In the lab, bulk PbSnS2 (Pnma) shows an optical gap of 1.05 eV. HSE06 gives the (010) surface of PbSnS2 (space group C2/m) (6.2 Å film) a computed band gap of 0.77 eV.